Simulation summary

RPBE//rev-vdW-DF2 gives SiH$_{3}$SiH$_{2}$ adsorbed on Co/Si-terminated CoSi(100) precovered with 3.2 Me-amd per nm² (1.56 nm² cell, Me-amd: N,N'-dimethylacetamidinate) (remark: the same calculation in rev-vdW-DF2 missed its lab check on clean surfaces; the layer has a lower arrangement that the search missed) a formation energy (against SiH4(g) and H2(g)) of 0.81 eV.

HSE06 gives a F–F defect pair (FO–FO) in rutile TiO$_{2}$ (charge 0, spin 1, about C2 symmetry, nucleus: Ti with 6 O at 1.91 to 2.00 Å, 3.56 Å from the atom with the most spin, mean of 2 alike) a net spin on the atom (in its Voronoi cell) of 0.016 electrons, a net s spin on the atom (in its PAW sphere) of 0.001 electrons, a net p spin on the atom (in its PAW sphere) of 0.001 electrons and a net d spin on the atom (in its PAW sphere) of 0.017 electrons.

LAK on r2SCAN geometries predicts that bulk InSb (F-43m) in which 3.12% of the indium sites are occupied by mercury (impurity density 4.5×10²⁰ cm⁻³) (periodic array of neutral dopants, at the undoped r2SCAN+rVV10 lattice, no spin-orbit coupling) (remark: not checked against measurements) has a band velocity relative to the undoped band's (corrected for the array's band folding, at the Fermi surface) of 1.01, a spectral weight kept by the unfolded band (at the Fermi surface) of 91 %, a share of the band on Hg (at the Fermi surface) of 2.6 % and a share of the band on the replaced atom before doping (at the Fermi surface) of 0.7 %.

r²SCAN gives a Zn atom (neighbours O at 1.87, 1.88 and 1.90 Å; nearest metal Ga at 2.83 Å; 2.78 Å from the defect) at an O vacancy holding one H (charge 0; as H on metal; the missing O was bonded to 2 Ga and 1 Zn; nearest metals Ga at 2.1 Å, Ga at 2.5 Å, Zn at 2.7 Å, Ga at 3.4 Å and In at 3.4 Å) in underdense amorphous InGaZnO$_{4}$ of density 5.24 g/cm³ (remark: not checked against measurements; a learned potential made the glass; the isotropic part lacks core polarization; this form is never the stable one in HSE06) an isotropic ⁶⁷Zn hyperfine coupling of -4.1 MHz, a principal ⁶⁷Zn hyperfine value (smallest in size) of -3.7 MHz, a principal ⁶⁷Zn hyperfine value (middle in size) of -4.2 MHz and a principal ⁶⁷Zn hyperfine value (largest in size) of -4.5 MHz.